## BiSbO3 (space group F-43m, no. 216)
r2SCAN+rVV10 results
frequency of the lowest Γ-point optical mode: 43 cm^-1
frequency of the highest optical mode at the Γ point (LO–TO splitting included): 750 cm^-1

## LiYF4 (space group P4/nbm)
r2SCAN, at 0 K, by one route results
spontaneous polarization P_s: 0.0 μC/cm²

## K2PoI6 (space group Fm-3m, no. 225)
r2SCAN+rVV10 results
heat of formation: -0.9 eV per atom

## Pb3Sb2Te6 (space group P2/m, no. 10)
r2SCAN, of the electrons alone, at long wavelengths results
n_max − n_min: 0.679
n: 4.762

## plumbous oxide (space group P4/nmm, no. 129)
HSE06 results
remark: without LO-TO splitting
ω_max(Γ): 429 cm^-1

## Zr2PN (space group P63/mmc, no. 194)
PBEsol results
magnetic moment per atom: 0.0 μB per atom

## Cs2LiAlF6 (space group P-3m1, no. 164)
BSE on r2SCAN results
linear dichroism in Li K-edge XAS: 8.3 Mb
redshift of the first lithium K-edge peak from the conduction band onset by the Bethe-Salpeter equation: 1.0 eV

## Nb6GeSb (space group Pm-3), (211) surface
r2SCAN results
surface energy per unit area: 2.0 J/m^2

## CsBrF6 (space group R-3)
the Bethe-Salpeter equation (on r2SCAN's bands) results
BSE binding energy of the lowest singlet exciton: 2.535 eV
energy of the first bright exciton relative to the lowest singlet exciton: 0.000 meV
energy difference ΔE between the first non-dark singlet state and the lowest singlet state: 0.000 meV
total oscillator strength per unit volume of the lowest-energy bright exciton: 1.08 per nm³
oscillator strength of the first bright exciton along its strongest polarization direction: 1.6 per nm³
singlet–triplet energy gap ΔE_ST: 1781.7 meV

## Li2MoO3S (space group Pmn21, no. 31)
r2SCAN+rVV10 results
frequency of the lowest Γ-point optical mode: 62 cm^-1
frequency of the highest optical mode at the Γ point (LO–TO splitting included): 924 cm^-1

## LiBiS2 (space group C2/m)
evGW0 results
theoretical electronic band gap: 1.4 eV

## rubidium lead trifluoride (space group R3c, no. 161)
r2SCAN results
remark: without LO-TO splitting
ω_max(Γ): 397 cm^-1

## ZrSb (space group Cmcm, no. 63)
r2SCAN+rVV10 results
spin polarization of the current (negative for minority spin): 3 %
root-mean-square band velocity at E_F: 2.48 10⁵ m/s
minimum plasma energy ħω_p over all directions: 1.96 eV
ρλ product: 29.7 10⁻¹⁶ Ω m²
ρλ along the best axis: 26.3 10⁻¹⁶ Ω m²
ρ_0λ along the worst transport axis: 34.1 10⁻¹⁶ Ω m²

## Cs4MgI3Br3 (space group R3c)
r2SCAN results
heat of formation: -1.8 eV per atom

## KVMoO6 (space group Cm, no. 8)
HSE06 results
theoretical min. direct gap: 4.35 eV

## LiCuAl (space group P63/mmc, no. 194), wavelength: 250, thickness: 10
PBEsol, from the optical spectrum results
free-carrier plasma energy: 6.95 eV